Calculated properties

With r2SCAN+rVV10, we obtain for R-3m RbSmS2(0001) on P63/mmc MoTe2(0001) a work of separation W_sep of 0.219 J/m2, a smallest cross-interface atomic separation of 3.69 Å and an interfacial dipole of -2.23 eV.
Calculations on hexagonal C (0001) grown on ScTaO₄ (010) with r2SCAN+rVV10 (remark: this method failed a lab check: work of separation) yield a work of separation W_sep of 0.346 J/m2.
With r2SCAN+rVV10 with HSE06 band edges, we obtain for AlF₃ (0001)/Ba₃V₂O₈ (0001), coincidence cell 2 an E_v(AlF₃) - E_v(Ba₃V₂O₈) of -8.84 eV and an E_c(AlF₃) - E_c(Ba₃V₂O₈) of -3.43 eV.
Calculations on the TaN (112̄0) (P6̄m2)/cubic ZrO₂ (110) interface with r2SCAN+rVV10 with HSE06 band edges (remark: this method failed a lab check: a barrier's change between two metals on one substrate) yield an n-type SBH of 0.787 eV and a p-type SBH of 4.21 eV.
Calculations on an In₀.₀₆₂₅Al₀.₁₈₇₅Ga₀.₇₅As/In₀.₄₃₇₅Al₀.₅Ga₀.₀₆₂₅As heterostructure, pseudomorphic on In₀.₃₇₅Al₀.₆₂₅As(001) with HSE06 + SOC yield an E_c(In₀.₄₃₇₅Al₀.₅Ga₀.₀₆₂₅As) - E_c(In₀.₀₆₂₅Al₀.₁₈₇₅Ga₀.₇₅As) of 0.129 eV, an E_v(In₀.₀₆₂₅Al₀.₁₈₇₅Ga₀.₇₅As) - E_v(In₀.₄₃₇₅Al₀.₅Ga₀.₀₆₂₅As) of 0.263 eV, a calculated band gap E_g of In₀.₀₆₂₅Al₀.₁₈₇₅Ga₀.₇₅As of 1.08 eV and a calculated band gap E_g of In₀.₄₃₇₅Al₀.₅Ga₀.₀₆₂₅As of 1.47 eV.
With r2SCAN+rVV10 with HSE06 band edges, we obtain for I-42d ZnSnP2(100) on I-42m Cu2WS4(001) an E_v(ZnSnP₂) - E_v(Cu₂WS₄) of 0.897 eV and an E_c(ZnSnP₂) - E_c(Cu₂WS₄) of 0.312 eV.
Calculations on ScAl₃ (111) grown on TaGe₂ (0001) with r2SCAN+rVV10 yield a work of separation W_sep of 2.97 J/m2, a smallest cross-interface atomic separation of 2.68 Å and a contact potential difference Φ(ScAl₃) − Φ(TaGe₂) of -0.161 eV.
Calculations on BaPd (010) grown on RuSi (110) with r2SCAN+rVV10 yield a smallest cross-interface atomic separation of 2.41 Å and an interfacial dipole of -3.08 eV.
With r2SCAN+rVV10 with HSE06 band edges, we obtain for the Al (100)/SrHCl (001) interface (remark: this method failed a lab check: a barrier's change between two metals on one substrate) an n-type SBH of 2.35 eV and a p-type SBH of 2.69 eV.
With r2SCAN+rVV10, we obtain for F-43m AlP(110) on P213 RuSi(110) a work of separation W_sep of 2.10 J/m2, a smallest cross-interface atomic separation of 2.16 Å and an interfacial dipole of -0.534 eV.
With HSE06 + SOC, we obtain for an In₀.₆₈₇₅Al₀.₃₁₂₅Sb/In₀.₈₁₂₅Al₀.₁₈₇₅Sb heterostructure, pseudomorphic on In₀.₈₇₅Ga₀.₁₂₅Sb(001) an E_c(In₀.₈₁₂₅Al₀.₁₈₇₅Sb) - E_c(In₀.₆₈₇₅Al₀.₃₁₂₅Sb) of -0.125 eV, an E_v(In₀.₆₈₇₅Al₀.₃₁₂₅Sb) - E_v(In₀.₈₁₂₅Al₀.₁₈₇₅Sb) of -0.0190 eV, a calculated band gap E_g of In₀.₆₈₇₅Al₀.₃₁₂₅Sb of 0.539 eV and a calculated band gap E_g of In₀.₈₁₂₅Al₀.₁₈₇₅Sb of 0.396 eV.
With r2SCAN+rVV10, we obtain for Na (110) grown on NbAs (103), coincidence cell 2 a work of separation W_sep of 1.17 J/m2, a smallest cross-interface atomic separation of 2.88 Å and a contact potential difference Φ(Na) − Φ(NbAs) of -2.00 eV.
With r2SCAN, we obtain for Hf6N (P-31m) an exothermicity of the reaction with Mg(s) of 0.02 eV per Mg atom and a relative mass increase Δm/m_0 for the first Mg uptake step of 6.7 %.
With r2SCAN+rVV10 with HSE06 band edges, we obtain for Ca₂Ge (001)/TlAgTe (100) an E_v(Ca₂Ge) - E_v(TlAgTe) of 0.657 eV and an E_c(Ca₂Ge) - E_c(TlAgTe) of 0.473 eV.
Calculations on rhombohedral In1 O6 Sb1 Zn2 (R3) with r2SCAN+rVV10 yield a W_ad on Ag(001) (r²SCAN+rVV10) of 1.41 J/m2 and an adhesion-to-cohesion ratio for contact with silver (001) at the r²SCAN-rVV10 level of 0.55.
With a dielectric-dependent hybrid + SOC, we obtain for β-Al0.75Ga1.25O3/β-Al0.25Ga1.75O3 on β-Ga2O3(−201) (remark: this method failed a lab check: barrier for holes) an E_v(β-Al₀.₇₅Ga₁.₂₅O₃) - E_v(β-Al₀.₂₅Ga₁.₇₅O₃) of -0.0825 eV.